| Formula | Symmetry | Case | Functional | Remark | Calculated band gap [eV] | measured |
|---|---|---|---|---|---|---|
| monoclinic Pt3SeS5 | Cm | 2D slab, 2L | r2SCAN+rVV10 | - | 1.16 | - |
| (100)-oriented tetragonal Zn2LaMg2 surface | I4/mmm | 4.3-Å-thick slab | HSE06 | - | 0.00 | - |
| (100)-oriented orthorhombic Ir5V surface | Cmmm | 7.6-Å-thick slab | HSE06 | - | 0.00 | - |
| (101)-oriented tetragonal CoFe2B2 surface | P4/mbm | 6.3-Å-thick slab | PBEsol | - | 0.00 | - |
| (110)-oriented B3 lithium chloride surface | - | 11.5-Å-thick slab | HSE06 | - | 7.18 | bulk LiCl (NaCl structure, Fm-3m): band gap 9.4 eV |
| Sr2ScSbO6 | - | (010) film, about 11 Å thick | HSE06 | - | 3.75 | - |
| (010)-oriented orthorhombic ordered Ge2.5Si1.5C surface | Imm2 | 5.4-Å-thick slab | HISS | - | 0.00 | - |
| Sr3Ca3As4P2 | P-62m | - | BEEF-vdW | - | 0.26 | - |
| SrYAgSe3 | P21/m | (010) surface, 8.2 Å film | HSE06 | - | 2.62 | - |
| GeSi2 | I41/amd | (110) surface, 5.5 Å film, hydrogen-capped | HSE06 | doubtful: the cells may differ in a second way, such as a distortion that only some of them made, so their differences needn't come from the stated change | 2.60 | - |
| (11-20)-oriented hexagonal RuLa surface | P63/mmc | 9.7-Å-thick slab | HISS | - | 0.00 | - |
| (11-20)-oriented rhombohedral Sn2Ir3Ti2 surface | R3m | 4.4-Å-thick slab | HSE06 | - | 0.00 | - |
| (001)-oriented monoclinic Ag8AuPt2 surface | C2/m | 12.2-Å-thick slab | HSE06 | - | 0.00 | - |
| Ga2PtLa | - | (001)-oriented slab, thickness: approx. 9 Å, indexing: ordered cell, substitution: Al for outermost Ga | PBEsol | - | 0.00 | - |
| TlAt | Fm-3m | (001) surface, 7.0 Å film | HISS | doubtful: the k-points may have missed a band edge, or a crossing of bands | 3.06 | - |
| Pt3Nb | - | (100)-oriented slab, approximately 9 Å thick | HSE06 | - | 0.00 | - |